| crystal | symmetry | system | theory | result |
|---|---|---|---|---|
| NbCoAl | Amm2, orthorhombic | neutral Nb vacancy (V_Nb) (next to 7 Al, 5 Co and 4 Nb), 36-atom supercell | PBEsol | electronic density of states near the Fermi level (within about 0.4 eV) 0.942 states/eV per atom |
| Rh5CoAl4 | - | (110)-oriented film, about 8 Å thick, with gallium in place of the outermost aluminum | PBEsol | mean nearest-neighbour distance 2.508 Å; vertical distance between the top and bottom atoms 6.634 Å; substituent–host nearest-neighbor distance in the film 2.558 Å |